CCSD(T)//PBE0-D3(BJ) gives the gas-phase reaction VH4 + NH3 → VH3(NH2) + H2 (remark: not checked against measurements; a large T1 diagnostic) a reaction enthalpy at 298 K of -142.7 kJ/mol. ωB97M-V//PBE0-D3(BJ) gives the gas-phase reaction Si(OH)(OtBu)3 + HF → SiF(OH)(OtBu)2 + tBuOH (remark: not checked against measurements) a reaction enthalpy at 298 K of -32.7 kJ/mol, a Gibbs energy of reaction at 298 K and 1 bar of -49 kJ/mol, a Gibbs energy of reaction at 500 K and 1 bar of -61 kJ/mol and a Gibbs energy of reaction at 700 K and 1 bar of -73 kJ/mol. ωB97M(2)//PBE0-D3(BJ) gives the gas-phase reaction MoOCl4 + HF → MoOFCl3 + HCl (remark: not checked against measurements) a reaction enthalpy at 298 K of -10.6 kJ/mol. PBE0-D3(BJ)//ωB97X-D3(BJ) gives the exchange reaction SiCl4(g) + BH3(g) → SiHCl3(g) + BH2Cl(g) (remark: not checked against measurements) a reaction enthalpy at 298 K of -15.5 kJ/mol.